Computed values

With DFT (r2SCAN), we obtain for Sc2Zn17 (R-3m) an unscreened free-electron (Drude) plasma energy of 4.24 eV, a lowest plasmon energy ħω_pl of 12.67 eV, an opaque-surface solar absorptance α_sol of 36 %, a fraction of daylight transmitted by a 10-nm-thick film of 15 %, a hyperbolic bandwidth of 0.00 eV and an average interband dielectric loss factor ε″ over the 800–2500 nm band of 50. With DFT (r2SCAN), we obtain for BiZnF₆ (R3̄, No. 148) an unscreened free-electron (Drude) plasma energy of 2.09 eV, an unscreened plasma energy (minimum over polarisation directions) of 1.95 eV, a lowest plasmon energy ħω_pl of 1.26 eV, an interband absorption onset energy of 1.90 eV, a width of the transparent window on the high-energy side of the plasmon of 0.64 eV and an opaque-surface solar absorptance α_sol of 77 %.